Within r2SCAN+rVV10, CsRhTe₂ (cesium rhodium telluride) [P6₃/mmc, #194] is found to have a magnetic moment of 0.00 μB/atom.
Within PBEsol, intermetallic SrPtAg₄ [P6̄m2, #187] is found to have a density of 9.84 g/cm³, an energy above competing phases of 40 meV/atom and a states at Fermi level of 0.28 per eV per atom.
intermetallic YTc₂ [Fd3̄m, #227] was studied in r2SCAN, harmonic, where its lowest optical phonon at Γ (negative if imaginary) by r2SCAN equals 97 cm⁻¹, its highest phonon at Γ without the LO shift by r2SCAN equals 263 cm⁻¹, its lowest phonon among the waves that double the cell (negative if imaginary) by r2SCAN equals -51 cm⁻¹, its most imaginary phonon (negative, or 0 if there is none) by r2SCAN equals -54 cm⁻¹ and its top of the phonon spectrum by r2SCAN equals 263 cm⁻¹.
Ca₂ScNbSi₂O₁₀ [P1̄, #2] was studied in PBE0, of the electrons alone, at long wavelengths, where its birefringence equals 0.106 and its refractive index equals 1.841.
Within r2SCAN, the (210) surface of NiCd [P4/mmm] (no spin) is found to have a surface energy of 1.33 J/m2.
Within HSE06, LaTa₃O₆ (lanthanum tantalum oxide) [P6₃22, #182] is found to have a magnetic moment of 0.00 μB/atom.
Li₂GeS₃ [P6₁, #169] was studied in r2SCAN, without spin-orbit coupling, over all directions, where its electron effective mass equals 0.92 m_e.
Within r2SCAN, BaTaNbSe₄ (barium tantalum niobium selenide) [Pbcm, #57] (temperature: 300) is found to have a lattice thermal conductivity along c at 300 K by the Boltzmann equation in r2SCAN of 4.31 W/(m K).